DFT results

According to PBEsol, a ruthenium adatom on hafnium (0001) has a nearest-neighbor Hf distance at the lowest-energy site of 2.47 angstrom, a h_ad at the global-minimum site (zero at the clean surface's outermost atom) of 1.70 angstrom and a magnitude of the adatom's Hirshfeld magnetic moment (spin only) at the lowest-energy site of 0.00 μB.